Formula; Symmetry; Theory; Remark; Result
tetragonal Sc-Cu-In compound ScCuIn5; P4/mmm; DFT (r2SCAN); metallic, and in good metals electrons carry most of the heat; "bulk over shear modulus 3.72; longitudinal sound speed 3.50 km/s; transverse sound speed 1.56 km/s; mean sound speed 1.75 km/s; Debye temperature 186 K; minimum lattice thermal conductivity 0.47 W/(m K)"
rhombohedral TlHIBr; R3m; r2SCAN+rVV10; -; "quadrupole coupling size (Br) 338 MHz; highest NQR line (Br) 169 MHz"
monoclinic magnesium hafnium niobium nitride (Mg2HfNb3N6); C2/m; DFT (r2SCAN); -; "width of hyperbolic range 0.57 eV; mean interband ε2 from 800 to 2500 nm 23"
Rb4RhO5; I4; DFT (r2SCAN); -; distance to the next valence band of its spin 0.07 eV
cubic (NH4)2S; Fm-3m; r2SCAN+rVV10; -; distance to the next valence band 0.00 eV
orthorhombic Ca-La-Ga compound Ca2LaGa4; Immm; DFT (r2SCAN); metallic, and in good metals electrons carry most of the heat; "bulk over shear modulus 1.40; longitudinal sound speed 4.63 km/s; transverse sound speed 2.80 km/s; mean sound speed 3.10 km/s; Debye temperature 314 K; minimum lattice thermal conductivity 0.66 W/(m K)"
orthorhombic Zr3PdPt2In2Al; Amm2; DFT (r2SCAN); -; resistivity times mean free path along worst axis 334 ×10⁻¹⁶ Ω m²
cubic SrCaFeNbO6; F-43m; r2SCAN+U; -; "electron density of states mass 4.0 m_e; effective density of conduction states at 300 K 2e+20 per cm³; distance to the next conduction band of its spin 0.00 eV; hole mass 1.6 m_e; hole density of states mass 6.1 m_e; effective density of valence states at 300 K 3.8e+20 per cm³"
Sr3PdZn; P21/m; DFT (r2SCAN); -; resistivity times mean free path along worst axis 27.4 ×10⁻¹⁶ Ω m²
triclinic sodium technetium bromide (NaTc12Br25); P-1; r2SCAN+rVV10; -; "shear modulus 7.5 GPa; Young's modulus 19.3 GPa; Poisson ratio 0.29; density 4.92 g/cm³; hydrostatic bulk modulus 15.2 GPa; universal anisotropy index 2.1"
tetragonal V-Cr-Ru compound V2CrRu; P4/mmm; DFT (r2SCAN); -; "site moments (V) 1.02 μB; site moments (Cr) -1.76 μB; site moments (Ru) -0.39 μB"
tetragonal La-Rh-Pd-Sn compound La2RhPd3Sn4; P-4m2; DFT (r2SCAN); -; "absorption of a small sphere in water (400 to 700 nm) 23 μm²/μm³; absorption of a small sphere in water (700 to 1350 nm) 6.9 μm²/μm³"
Na3EuF6; R-3; DFT (r2SCAN); -; theoretical least direct gap 0.96 eV
monoclinic sodium scandium rhodium oxide (Na2Sc2RhO6); C2/m; DFT (r2SCAN); -; "electron mass (along b) 3.5 m_e; electron mass (along a) 6.7 m_e"
monoclinic barium calcium iridium oxide (Ba4CaIr3O12); C2/m; DFT (r2SCAN); -; states at the Fermi level 0.38 per eV per atom
rhombohedral mercury gallium selenide (HgGa2Se2); R-3m; r2SCAN+rVV10; -; "electrons per atom (filled shells, Hg 5d) 10; band centre from the valence band top (filled shells, Hg 5d) -5.11 eV; electrons per atom (filled shells, Ga 4s) 1.1; band centre from the valence band top (filled shells, Ga 4s) -6.79 eV; electrons per atom (filled shells, Ga 4p) 1.8; electrons per atom (filled shells, Se 4p) 4.4"